Relaxed structures from a DFT study of C on As's site at the B core of the 30° Shockley partial in BAs (F-43m)

They can include metastable forms and reference structures, such as a clean host or a free molecule. Learned potentials proposed many of the starting structures, and made any amorphous part.

The defect in the perfect supercell (As287B288C), relaxed in r2SCAN:
576
Lattice="17.5808 -16.5754 0 17.5808 16.5754 0 0 0 13.5337" pbc="T T T"
B 19.528 -13.815 -0.001
As 19.533 -11.742 -0.001
B 15.625 -11.053 0
B 21.486 -11.049 0
As 9.768 -8.98 -0.001
As 15.628 -8.979 -0.001
B 11.721 -8.289 0
B 17.581 -8.289 0
B 23.443 -8.283 -0.001
As 11.721 -6.215 -0.001
As 17.583 -6.215 0
B 7.812 -5.526 0
B 13.674 -5.525 0
B 19.536 -5.526 0
As 7.811 -3.452 -0.001
As 13.675 -3.451 0
As 19.541 -3.453 0
B 3.899 -2.763 -0.001
B 9.765 -2.761 0
B 15.63 -2.761 0
As 3.902 -0.69 -0.001
As 9.766 -0.687 -0.001
As 15.629 -0.687 0
As 21.495 -0.694 -0.001
B 5.856 0.002 0
B 11.72 0.004 0
B 17.584 0 0
As 5.859 2.076 -0.001
As 11.72 2.079 -0.001
As 17.583 2.074 0
B 7.812 2.769 -0.001
B 13.672 2.77 0
B 19.537 2.761 0
As 7.815 4.845 -0.001
As 19.535 4.834 0
As 25.398 4.828 -0.001
B 15.626 5.53 0
B 21.489 5.522 0
B 27.349 5.521 0
As 15.623 7.603 -0.001
As 21.488 7.595 -0.001
B 17.578 8.289 0
B 23.441 8.284 0
As 23.44 10.358 -0.001
B 19.529 11.049 0
B 13.664 11.056 0.007
As 28.331 -3.458 1.617
B 16.6 -13.816 1.691
As 16.603 -11.743 1.69
As 22.464 -11.738 1.691
B 12.697 -11.055 1.691
B 18.556 -11.051 1.691
As 12.698 -8.98 1.691
As 18.559 -8.978 1.691
As 24.42 -8.973 1.69
B 8.79 -8.29 1.692
B 14.651 -8.289 1.692
B 20.513 -8.287 1.691
B 26.372 -8.279 1.69
As 8.79 -6.216 1.691
As 14.652 -6.215 1.691
As 20.516 -6.214 1.691
As 26.377 -6.207 1.685
B 10.743 -5.525 1.692
B 16.605 -5.525 1.692
B 22.471 -5.526 1.689
B 28.334 -5.521 1.691
As 4.878 -3.453 1.69
As 10.743 -3.451 1.691
As 16.608 -3.451 1.692
As 22.495 -3.455 1.677
B 6.833 -2.762 1.691
B 12.698 -2.761 1.692
B 18.563 -2.763 1.692
B 24.465 -2.77 1.664
B 30.275 -2.776 1.69
As 0.967 -0.693 1.688
As 6.834 -0.688 1.691
As 12.697 -0.686 1.691
As 18.562 -0.69 1.691
As 24.434 -0.702 1.683
As 30.273 -0.699 1.684
B 2.923 -0.002 1.69
B 8.788 0.003 1.691
B 14.651 0.004 1.692
B 20.517 -0.003 1.691
B 26.392 -0.043 1.664
B 32.223 -0.006 1.69
As 26.383 2.045 1.677
As 2.926 2.071 1.69
As 8.789 2.078 1.691
As 14.65 2.078 1.691
As 20.515 2.07 1.691
As 32.228 2.067 1.689
B 4.88 2.763 1.691
B 10.742 2.77 1.691
B 16.605 2.764 1.692
B 22.469 2.757 1.691
B 28.327 2.754 1.688
As 10.742 4.846 1.689
As 16.603 4.838 1.691
As 22.467 4.83 1.691
As 28.325 4.829 1.69
B 6.836 5.529 1.691
B 12.692 5.544 1.686
B 18.558 5.525 1.692
B 24.421 5.519 1.691
As 12.688 7.626 1.679
As 18.556 7.598 1.691
As 24.419 7.593 1.691
B 14.647 8.294 1.692
B 20.51 8.286 1.692
As 14.645 10.365 1.689
As 20.508 10.36 1.691
B 22.462 11.048 1.692
B 16.596 11.05 1.691
As 16.575 13.122 1.678
B 18.537 13.81 1.685
B 27.358 -2.772 3.349
As 17.578 -14.505 3.382
B 19.531 -13.814 3.383
As 13.674 -11.744 3.382
As 19.534 -11.741 3.383
B 15.627 -11.052 3.383
B 21.487 -11.05 3.383
As 9.768 -8.982 3.382
As 15.629 -8.978 3.383
As 21.49 -8.976 3.383
B 11.721 -8.29 3.383
B 17.582 -8.288 3.383
B 23.443 -8.286 3.383
As 11.721 -6.216 3.383
As 17.584 -6.214 3.383
As 23.447 -6.214 3.381
B 7.812 -5.526 3.383
B 13.674 -5.525 3.384
B 19.539 -5.526 3.383
B 25.401 -5.526 3.38
As 7.81 -3.452 3.383
As 13.676 -3.451 3.384
As 19.549 -3.453 3.38
As 25.408 -3.454 3.374
As 31.249 -3.453 3.38
B 3.897 -2.764 3.381
B 9.765 -2.761 3.384
B 15.631 -2.761 3.385
B 21.509 -2.766 3.376
As 3.901 -0.691 3.382
As 9.765 -0.687 3.383
As 15.63 -0.687 3.384
As 21.499 -0.694 3.38
As 27.354 -0.703 3.374
As 33.203 -0.693 3.381
B 5.856 0 3.383
B 11.719 0.004 3.383
B 17.585 0 3.384
B 23.454 -0.01 3.379
B 29.303 -0.008 3.379
B 35.155 -0.002 3.383
As 5.858 2.074 3.382
As 11.719 2.079 3.382
As 17.583 2.073 3.383
As 23.449 2.063 3.38
As 29.302 2.066 3.381
B 25.404 2.743 3.376
B 7.811 2.765 3.383
B 13.672 2.771 3.382
B 19.538 2.76 3.384
B 31.254 2.758 3.382
As 7.813 4.839 3.383
As 13.67 4.847 3.38
As 19.535 4.834 3.383
As 25.4 4.821 3.379
B 9.766 5.531 3.383
B 15.626 5.529 3.383
B 21.49 5.521 3.384
B 27.35 5.519 3.382
As 9.767 7.605 3.382
As 15.624 7.601 3.382
As 21.488 7.595 3.383
B 11.719 8.295 3.384
B 17.578 8.289 3.383
B 23.441 8.283 3.384
As 11.719 10.366 3.381
As 17.576 10.362 3.381
As 23.439 10.358 3.383
B 13.673 11.05 3.385
B 19.53 11.049 3.383
As 19.522 13.122 3.379
B 15.619 13.809 3.383
B 16.602 -13.815 5.075
As 16.604 -11.742 5.074
As 22.464 -11.739 5.075
B 12.698 -11.054 5.075
B 18.557 -11.051 5.075
As 12.698 -8.98 5.074
As 18.559 -8.978 5.075
As 24.419 -8.975 5.075
B 14.651 -8.288 5.075
B 20.512 -8.287 5.075
As 8.79 -6.217 5.074
As 14.653 -6.215 5.075
As 20.516 -6.214 5.075
As 26.375 -6.212 5.075
B 10.743 -5.526 5.075
B 16.607 -5.525 5.075
B 22.47 -5.526 5.075
B 28.328 -5.525 5.076
As 4.875 -3.453 5.074
As 10.743 -3.451 5.075
As 16.612 -3.451 5.075
As 22.479 -3.454 5.075
As 28.328 -3.454 5.074
B 6.831 -2.763 5.075
B 12.697 -2.76 5.075
B 18.571 -2.763 5.075
B 24.433 -2.768 5.075
B 30.278 -2.768 5.075
As 0.971 -0.691 5.074
As 6.833 -0.689 5.074
As 12.697 -0.686 5.075
As 18.565 -0.691 5.075
As 24.427 -0.697 5.074
As 30.277 -0.695 5.074
B 2.925 -0.001 5.075
B 8.787 0.002 5.075
B 14.651 0.005 5.076
B 20.52 -0.005 5.075
B 26.381 -0.015 5.075
B 32.228 -0.004 5.075
As 2.927 2.072 5.074
As 8.788 2.076 5.075
As 14.649 2.08 5.075
As 20.517 2.068 5.075
As 26.378 2.059 5.074
As 32.23 2.069 5.074
B 4.881 2.763 5.075
B 10.742 2.767 5.076
B 16.605 2.765 5.076
B 22.472 2.754 5.075
B 28.328 2.755 5.075
As 10.742 4.841 5.075
As 16.603 4.838 5.075
As 22.468 4.828 5.074
As 28.326 4.829 5.074
B 6.836 5.527 5.075
B 12.695 5.532 5.076
B 18.557 5.525 5.075
B 24.423 5.512 5.075
As 12.695 7.604 5.075
As 18.555 7.599 5.075
As 24.42 7.59 5.074
B 8.791 8.291 5.076
B 14.649 8.29 5.076
B 20.509 8.287 5.075
B 26.372 8.284 5.075
As 14.648 10.363 5.075
As 20.507 10.36 5.074
B 16.601 11.05 5.075
B 22.461 11.049 5.075
As 16.598 13.122 5.074
B 18.55 13.811 5.075
As 17.578 -14.505 6.767
B 19.531 -13.814 6.767
As 13.674 -11.744 6.766
As 19.534 -11.741 6.767
B 15.627 -11.052 6.767
B 21.487 -11.05 6.767
As 9.768 -8.982 6.766
As 15.629 -8.978 6.766
As 21.49 -8.976 6.767
B 11.721 -8.29 6.767
B 17.582 -8.288 6.767
B 23.443 -8.286 6.768
As 11.721 -6.216 6.766
As 17.584 -6.214 6.767
As 23.447 -6.213 6.768
B 7.812 -5.526 6.767
B 13.674 -5.525 6.767
B 19.539 -5.525 6.768
B 25.401 -5.526 6.771
As 7.81 -3.452 6.766
As 13.676 -3.451 6.766
As 19.549 -3.453 6.77
As 25.408 -3.454 6.774
As 31.249 -3.453 6.768
B 3.897 -2.764 6.769
B 9.765 -2.761 6.767
B 15.631 -2.761 6.766
B 21.509 -2.766 6.774
B 27.358 -2.771 6.801
As 3.901 -0.691 6.767
As 9.765 -0.687 6.767
As 15.63 -0.687 6.766
As 21.499 -0.694 6.769
As 27.354 -0.703 6.774
As 33.203 -0.693 6.767
B 5.856 0 6.767
B 11.719 0.004 6.768
B 17.585 0 6.767
B 23.454 -0.01 6.772
B 29.303 -0.008 6.77
As 5.858 2.074 6.767
As 11.719 2.079 6.768
As 17.583 2.073 6.766
As 23.449 2.063 6.768
As 29.302 2.066 6.767
B 25.404 2.743 6.774
B 7.811 2.765 6.768
B 13.672 2.771 6.77
B 19.538 2.76 6.767
B 31.254 2.758 6.767
As 7.813 4.839 6.767
As 13.67 4.847 6.771
As 19.536 4.834 6.766
As 25.4 4.821 6.769
B 9.766 5.531 6.768
B 15.626 5.529 6.768
B 21.49 5.521 6.766
B 27.35 5.519 6.767
As 9.767 7.605 6.768
As 15.624 7.602 6.768
As 21.488 7.595 6.766
B 11.719 8.296 6.768
B 17.578 8.289 6.768
B 23.441 8.283 6.766
As 11.719 10.367 6.769
As 17.576 10.362 6.768
As 23.44 10.358 6.766
B 19.529 11.049 6.768
B 13.672 11.05 6.767
As 19.522 13.122 6.77
B 15.619 13.81 6.768
B 17.575 16.573 6.767
B 16.6 -13.816 8.459
As 16.603 -11.742 8.459
As 22.464 -11.738 8.459
B 12.697 -11.055 8.459
B 18.556 -11.051 8.459
As 12.698 -8.98 8.458
As 18.559 -8.978 8.459
As 24.42 -8.972 8.46
B 8.791 -8.29 8.458
B 14.651 -8.289 8.459
B 20.513 -8.287 8.46
B 26.372 -8.279 8.461
As 8.79 -6.216 8.458
As 14.652 -6.215 8.458
As 20.516 -6.214 8.459
As 26.377 -6.207 8.465
B 10.743 -5.525 8.458
B 16.606 -5.525 8.459
B 22.47 -5.526 8.462
B 28.334 -5.52 8.461
As 4.879 -3.453 8.458
As 10.743 -3.451 8.458
As 16.608 -3.451 8.458
As 22.495 -3.455 8.472
As 28.331 -3.456 8.531
B 6.833 -2.762 8.459
B 12.698 -2.761 8.458
B 18.563 -2.763 8.459
B 24.465 -2.77 8.487
B 30.275 -2.776 8.461
As 0.967 -0.692 8.46
As 6.834 -0.688 8.458
As 12.697 -0.686 8.458
As 18.563 -0.69 8.458
As 24.434 -0.701 8.466
As 30.273 -0.699 8.464
B 2.923 -0.002 8.46
B 8.788 0.003 8.459
B 14.651 0.003 8.459
B 20.517 -0.003 8.46
B 26.392 -0.044 8.486
B 32.224 -0.006 8.46
As 26.383 2.045 8.471
As 2.926 2.072 8.459
As 8.789 2.078 8.459
As 14.65 2.078 8.459
As 20.515 2.07 8.458
As 32.228 2.068 8.459
B 4.88 2.764 8.459
B 10.742 2.77 8.46
B 16.605 2.764 8.459
B 22.47 2.757 8.459
B 28.327 2.754 8.462
As 10.742 4.846 8.461
As 16.604 4.838 8.459
As 22.467 4.83 8.458
As 28.325 4.829 8.458
B 6.836 5.529 8.46
B 12.692 5.544 8.466
B 18.558 5.525 8.459
B 24.421 5.519 8.458
As 12.688 7.627 8.471
As 18.556 7.598 8.459
As 24.419 7.593 8.457
B 14.647 8.295 8.46
B 20.51 8.286 8.459
As 14.644 10.366 8.461
As 20.508 10.36 8.458
B 22.462 11.048 8.459
B 16.596 11.05 8.46
As 16.575 13.122 8.47
B 18.537 13.811 8.465
As 9.768 -8.98 10.149
As 11.721 -6.215 10.149
As 17.583 -6.215 10.15
As 7.811 -3.452 10.15
As 13.675 -3.451 10.15
As 19.541 -3.453 10.149
As 9.766 -0.687 10.15
As 19.535 4.834 10.15
As 25.398 4.828 10.149
As 21.488 7.595 10.15
As 23.44 10.358 10.149
B 13.664 11.056 10.145
As 17.574 -14.508 10.151
B 19.528 -13.815 10.151
As 13.673 -11.745 10.15
As 19.533 -11.742 10.15
B 15.625 -11.053 10.15
B 21.486 -11.049 10.151
As 15.628 -8.979 10.15
As 21.49 -8.976 10.151
B 11.721 -8.289 10.15
B 17.581 -8.289 10.151
B 23.443 -8.282 10.152
As 23.447 -6.212 10.151
B 7.812 -5.526 10.15
B 13.674 -5.525 10.15
B 19.536 -5.526 10.151
B 25.394 -5.52 10.16
As 25.466 -3.457 10.194
As 31.179 -3.455 10.185
B 3.899 -2.763 10.151
B 9.766 -2.761 10.15
B 15.63 -2.761 10.15
B 21.496 -2.766 10.153
As 27.376 -0.755 10.193
As 3.902 -0.69 10.15
As 15.629 -0.687 10.15
As 21.496 -0.694 10.151
As 33.192 -0.699 10.154
B 5.856 0.002 10.151
B 11.72 0.004 10.151
B 17.584 0 10.151
B 23.45 -0.008 10.154
B 29.296 -0.005 10.159
B 35.148 -0.006 10.152
As 5.859 2.076 10.15
As 11.72 2.079 10.15
As 17.583 2.074 10.15
As 23.447 2.066 10.15
As 29.301 2.064 10.151
B 7.812 2.769 10.151
B 13.672 2.77 10.151
B 19.537 2.761 10.15
B 25.4 2.754 10.152
B 31.25 2.756 10.151
As 7.815 4.845 10.151
As 13.671 4.846 10.152
B 9.767 5.54 10.153
B 15.626 5.53 10.151
B 21.489 5.522 10.15
B 27.349 5.521 10.15
As 9.77 7.618 10.155
As 15.624 7.603 10.151
B 11.707 8.337 10.171
B 17.578 8.289 10.151
B 23.441 8.284 10.15
As 11.698 10.434 10.185
As 17.575 10.362 10.151
B 19.529 11.049 10.151
As 19.524 13.122 10.151
B 15.576 13.807 10.171
B 27.513 -2.882 10.434
B 16.59 -13.828 11.842
As 16.598 -11.749 11.841
As 22.469 -11.731 11.842
B 12.697 -11.053 11.842
B 18.552 -11.056 11.842
As 12.698 -8.979 11.841
As 18.556 -8.981 11.842
As 24.434 -8.951 11.842
B 8.791 -8.29 11.842
B 14.651 -8.289 11.842
B 20.51 -8.289 11.842
B 26.394 -8.239 11.843
As 8.79 -6.216 11.841
As 14.652 -6.215 11.842
As 20.513 -6.216 11.842
As 26.413 -6.142 11.841
B 10.743 -5.525 11.842
B 16.605 -5.525 11.842
B 22.466 -5.527 11.842
B 28.323 -5.175 11.843
As 4.879 -3.453 11.841
As 10.743 -3.451 11.841
As 16.608 -3.451 11.842
As 22.474 -3.454 11.841
C 28.326 -3.451 11.84
B 29.946 -2.882 11.842
B 6.833 -2.762 11.842
B 12.697 -2.761 11.842
B 18.563 -2.763 11.842
B 24.425 -2.776 11.842
As 30.225 -0.755 11.841
As 0.969 -0.692 11.841
As 6.834 -0.688 11.841
As 12.697 -0.686 11.842
As 18.562 -0.69 11.842
As 24.431 -0.7 11.841
B 2.924 0 11.842
B 8.788 0.003 11.842
B 14.651 0.003 11.842
B 20.516 -0.003 11.842
B 26.385 -0.006 11.842
B 32.193 -0.041 11.842
As 32.213 2.047 11.841
As 2.928 2.074 11.841
As 8.79 2.078 11.842
As 14.65 2.078 11.842
As 20.515 2.07 11.841
As 26.376 2.063 11.841
B 4.883 2.768 11.842
B 10.742 2.77 11.842
B 16.605 2.765 11.842
B 22.469 2.757 11.842
B 28.325 2.758 11.842
As 10.743 4.845 11.842
As 16.603 4.838 11.842
As 22.467 4.831 11.841
As 28.326 4.831 11.841
B 6.844 5.543 11.842
B 12.694 5.54 11.843
B 18.558 5.525 11.842
B 24.42 5.519 11.842
As 12.69 7.618 11.842
As 18.556 7.598 11.842
As 24.419 7.594 11.841
B 14.646 8.297 11.843
B 20.51 8.286 11.842
As 14.639 10.369 11.842
As 20.508 10.36 11.841
B 22.462 11.049 11.842
B 16.594 11.051 11.842
As 16.583 13.123 11.841
B 18.543 13.811 11.842
B 27.513 -2.883 13.25
As 17.574 -14.509 13.532
As 13.673 -11.745 13.532
As 21.49 -8.976 13.532
As 23.448 -6.212 13.532
B 25.394 -5.521 13.525
As 25.466 -3.458 13.488
As 31.178 -3.456 13.497
B 21.496 -2.767 13.532
As 27.376 -0.755 13.489
As 33.191 -0.7 13.528
B 23.45 -0.008 13.531
B 29.296 -0.005 13.524
B 35.148 -0.006 13.531
As 23.447 2.066 13.532
As 29.301 2.064 13.531
B 25.4 2.754 13.532
B 31.25 2.756 13.532
As 13.671 4.846 13.532
B 9.767 5.54 13.532
As 9.77 7.618 13.529
B 11.708 8.337 13.515
As 11.699 10.434 13.499
As 17.575 10.362 13.532
As 19.524 13.122 13.531
B 15.576 13.807 13.514
